First-principles data

We ran rev-vdW-DF2 on CHCH(CH)O* → CHCH(C)O* + H* on Ir(211) (remark: this method missed its lab check) and found that its Ea from the adsorbed reactant is 0.75 eV.
We ran rev-vdW-DF2 on the reaction Si2Cl6* → 2 SiCl3* on Ni-terminated δ-Ni2Si(100) (axes b < a < c) (remark: this method missed its lab check; only an estimate, as no saddle converged) and found that its Ea from the adsorbed reactant is 0.31 eV and its ETS relative to the gas-phase reactant is -0.79 eV.
We ran rev-vdW-DF2 on the elementary step CCHCHCC* → CHCHCC* + C* on IrAl(110) with mixed Al/Ir termination (remark: this method missed its lab check; the barrier may be too low, as DFT didn't follow the whole path) and found that its Ea from the adsorbed reactant is 1.87 eV.
We ran r²SCAN+rVV10//rev-vdW-DF2 on the reaction Mo(cyclo[CCHCHCHCH])* → Mo* + cyclo[CCHCHCHCH]* on Mo(321) (remark: the same calculation in rev-vdW-DF2 missed its lab check) and found that its Ea from the adsorbed reactant is 0.54 eV.
We ran optB88-vdW//rev-vdW-DF2 on the OH(a) → H(a) + O(a) dissociation step on the Al-terminated Al3Ti(110) facet (remark: the same calculation in rev-vdW-DF2 missed its lab check) and found that its Ea from the adsorbed reactant is 0.56 eV.
When the decomposition of chemisorbed or physisorbed CH3Br to surface-bound CH3 and Br on Al/Sc-terminated Al3Sc(111) is calculated with r²SCAN+rVV10//rev-vdW-DF2 (remark: the same calculation in rev-vdW-DF2 missed its lab check), the Ea from the adsorbed reactant is 0.31 eV and the ETS relative to the gas-phase reactant is -0.37 eV.
When the reaction AlCl* → Al* + Cl* on Ru(0001) is calculated with RPBE//rev-vdW-DF2, the Ea from the adsorbed reactant is 0.96 eV and the ETS relative to the gas-phase reactant is -1.67 eV.
We ran r²SCAN+rVV10//rev-vdW-DF2 on F loss from SiF3CH3* to give SiF2CH3* and F* on Si-terminated C49-TiSi2(021) (a axis shortest, b axis longest) (remark: the same calculation in rev-vdW-DF2 missed its lab check; DFT didn't follow the whole path) and found that its Ea from the adsorbed reactant is 0.68 eV and its ETS relative to the gas-phase reactant is 0.38 eV.
When the reaction Si2Cl6* → 2 SiCl3* on Co/Si-terminated CoSi(100) is calculated with optB88-vdW//rev-vdW-DF2 (remark: the same calculation in rev-vdW-DF2 missed its lab check), the Ea from the adsorbed reactant is 0.30 eV and the ETS relative to the gas-phase reactant is -1.47 eV.
We ran optB88-vdW//rev-vdW-DF2 on the reaction Ir(acac)3* → Ir(CH3C(O)CHC(CH2)O)(acac)2* + H* on Si-terminated IrSi(011) (axes b < a < c) (acac: acetylacetonate) (remark: the same calculation in rev-vdW-DF2 missed its lab check; the barrier may be too low, as DFT didn't follow the whole path) and found that its Ea from the adsorbed reactant is 1.31 eV and its ETS relative to the gas-phase reactant is -0.80 eV.
When the reaction MoO(NH)Cl* → MoOCl* + NH* on Mo/N-terminated β-Mo2N(001) is calculated with optB88-vdW//rev-vdW-DF2 (remark: the same calculation in rev-vdW-DF2 missed its lab check), the Ea from the adsorbed reactant is 0.82 eV.
We ran RPBE//rev-vdW-DF2 on the decomposition of chemisorbed or physisorbed CHCCHCCH to surface-bound CHCCHCC and H on Al/Co-terminated CoAl(110) and found that its Ea from the adsorbed reactant is 0.88 eV.
We ran optB88-vdW//rev-vdW-DF2 on the reaction HCN* → CH* + N* on Ni/Si-terminated NiSi(111) (remark: the same calculation in rev-vdW-DF2 missed its lab check) and found that its Ea from the adsorbed reactant is 1.39 eV and its ETS relative to the gas-phase reactant is -0.67 eV.
We ran rev-vdW-DF2 on decomposition of adsorbed WO2(C2H4)Cl to adsorbed WO2Cl and adsorbed C2H4 on the W(110) surface (remark: this method missed its lab check) and found that its Ea from the adsorbed reactant is 0.84 eV.
We ran rev-vdW-DF2 on Al–F bond scission in AlF* to give Al* and F* on Al-terminated Al3Ta(110) (remark: this method missed its lab check) and found that its Ea from the adsorbed reactant is 0.05 eV and its ETS relative to the gas-phase reactant is -1.22 eV.
We ran rev-vdW-DF2 on the reaction SiCl2SiCl3* → SiCl3* + SiCl2* on Si-terminated hexagonal MoSi2(10-11) (remark: this method missed its lab check) and found that its Ea from the adsorbed reactant is 0.33 eV.